* LaRhPdSn (P-3m1): DFT (r2SCAN) formation energy -0.82 eV per atom
* rhombohedral Li3Tl3ZnBr8 (#166): r2SCAN+rVV10 hole mass (in the ab plane) 2.1 m_e, hole mass (along c) 0.29 m_e
* cubic MgRh2Ge (#225): DFT (r2SCAN) nearest neighbours (Mg–Rh) 2.62 Å, nearest neighbours (Rh–Ge) 2.62 Å
* tetragonal TbOAt (#129): r2SCAN+rVV10 (remark: 4f levels left out) calculated least direct gap 3.49 eV, calculated band gap with spin-orbit coupling 2.46 eV, calculated least direct gap with spin-orbit coupling 2.63 eV
* triclinic Sc(SeO3)(OH) (#2): DFT (r2SCAN) distance to the next valence band 0.02 eV
* monoclinic Sn2TeSe3 (#6): r2SCAN+rVV10 mean Bader charge (Sn) 1.24 e, mean Bader charge (Te) -0.40 e, mean Bader charge (Se) -0.69 e
* orthorhombic Mg(XeF2)2(AsF6)2 (#55): r2SCAN+rVV10 bulk modulus 16 GPa
* tetragonal Sr5GeSi2 (#140): DFT (r2SCAN) interband ε2 (0.5 eV) 4.7, interband ε2 (0.75 eV) 4.9, interband ε2 (1 eV) 6.0, interband ε2 (1.25 eV) 7.6, interband ε2 (1.5 eV) 12, interband ε2 (2 eV) 14
* hexagonal GeVS2 (#194): DFT (r2SCAN) nearest neighbours (V–S) 2.33 Å, nearest neighbours (Ge–S) 2.63 Å
* Sc2Cr4In3C3 (C2/c): DFT (r2SCAN) electrons per atom (filled shells, Sc 3d) 1.8, band centre from the Fermi level (filled shells, Sc 3d) -2.57 eV, electrons per atom (filled shells, Cr 3d) 5.0, band centre from the Fermi level (filled shells, Cr 3d) -2.31 eV, electrons per atom (filled shells, In 5s) 1.1, band centre from the Fermi level (filled shells, In 5s) -5.91 eV
* rhombohedral ScIn2CrS6 (#146): DFT (r2SCAN) bulk over shear modulus 2.21, longitudinal sound speed 5.79 km/s, transverse sound speed 3.08 km/s, mean sound speed 3.44 km/s, Debye temperature 373 K, minimum lattice thermal conductivity 0.88 W/(m K)
* rhombohedral Cs3Ac3PaS8 (#166): r2SCAN+rVV10 distance to the next valence band of its spin 2.26 eV, distance to the valence top of the other spin 2.31 eV
* orthorhombic LiCu2BP2O8(OH)2 (#19): hybrid DFT (HSE06) calculated least direct gap 4.15 eV
* hexagonal Sc6IrAs2 (#189): DFT (r2SCAN) mean Bader charge (Sc) 1.36 e, mean Bader charge (Ir) -3.76 e, mean Bader charge (As) -2.21 e
* NpBr3F (Ima2): r2SCAN+rVV10 nearest neighbours (Np–F) 2.02 Å, nearest neighbours (Np–Br) 2.77 Å
* KLaMo2O8 (P-3m1): DFT (r2SCAN) field gradient Vzz (K) -1.98 ×10²¹ V/m², field gradient's asymmetry (K) 0.00, quadrupole coupling size (K) 2.89 MHz, highest NQR line (K) 1.45 MHz, field gradient Vzz (La) -14.8 ×10²¹ V/m², field gradient's asymmetry (La) 0.00